First-principles data

With DFT (PBEsol), we obtain for Fe6AlSi (space group R-3m) a formation enthalpy of -0.30 eV per atom. With DFT (PBEsol), we obtain for Ca4 Hf3 O10 (space group I4/mmm) a formation enthalpy of -3.31 eV per atom. Calculations on Ge3 Ni2 V3 (space group Cmcm) with DFT (PBE) yield a formation enthalpy of -0.22 eV per atom. With r2SCAN meta-GGA, we obtain for Pb3Hg5S8 (space group P3m1) (remark: doubtful) a formation enthalpy of -0.28 eV per atom. With HSE06 hybrid DFT, we obtain for Ru3CuAl4 (space group Cmmm) (remark: doubtful: it includes the strain energy of another functional's geometry) a formation enthalpy of -0.84 eV per atom. Calculations on Au2 Ga1 Sn2 (space group Cmc21) with rev-vdW-DF2 (remark: doubtful: it includes the strain energy of another functional's geometry) yield a formation enthalpy of -0.11 eV per atom. Calculations on F3 O4 Sb1 Sn3 (space group R3) with r2SCAN meta-GGA yield a formation enthalpy of -1.79 eV per atom. Calculations on Se3 Ti1 (space group Cmcm) with r²SCAN+D3(BJ) yield a formation enthalpy of -0.96 eV per atom. With DFT (PBEsol), we obtain for Ag1 Gd1 In1 (space group P-62m) a formation enthalpy of -0.48 eV per atom. With DFT (PBEsol), we obtain for Ca2Ni4AgBi3 (space group P-4m2) a formation enthalpy of -0.23 eV per atom. Calculations on MgHgZnS3 (space group P3m1) with WC yield a formation enthalpy of -0.78 eV per atom. Calculations on CsGaCl3 (space group Pm-3m) (started as P1) with DFT-LDA yield a formation enthalpy of -1.59 eV per atom. Calculations on Co2 Sn3 Zr3 (space group P-62m) with PET-OMat-S (machine-learned potential) yield a formation enthalpy of -0.44 eV per atom. Calculations on Ca3 Ge6 Mg1 (space group Pm) with r2SCAN meta-GGA yield a formation enthalpy of -0.28 eV per atom. Calculations on Cs4 O4 Sn1 (space group C2/m) with N12 (remark: doubtful: it includes the strain energy of another functional's geometry) yield a formation enthalpy of -1.21 eV per atom. Calculations on Ba5 I6 Se2 (space group C2/m) with r²SCAN+rVV10 yield a formation enthalpy of -2.24 eV per atom. Calculations on Ag1 O8 S2 Y1 (space group C2/m) with r2SCAN meta-GGA yield a formation enthalpy of -1.96 eV per atom. With SevenNet-l3i5 (machine-learned potential), we obtain for Ca2 Ga1 Ni3 (space group R-3m) a formation enthalpy of -0.34 eV per atom. With DFT (PBEsol), we obtain for CaHgPH (space group R-3m) a formation enthalpy of -0.51 eV per atom. With rev-vdW-DF2, we obtain for Cd1 Ge1 I4 (space group C2/m) a formation enthalpy of -0.75 eV per atom. Calculations on Ni4P2O9 (space group Pnma) with TM (remark: doubtful: it includes the strain energy of another functional's geometry) yield a formation enthalpy of -1.48 eV per atom. With r2SCAN meta-GGA, we obtain for Fe6 Ni7 V1 (space group P4/mmm) (remark: doubtful: it includes the strain energy of another functional's geometry) a formation enthalpy of -0.10 eV per atom. Calculations on La2FeNiO6 (space group R-3) with DFT (PBEsol) yield a formation enthalpy of -2.42 eV per atom. Calculations on B2 F2 O3 Sr1 (space group P31m) with DFT-LDA (remark: doubtful: it includes the strain energy of another functional's geometry) yield a formation enthalpy of -3.28 eV per atom.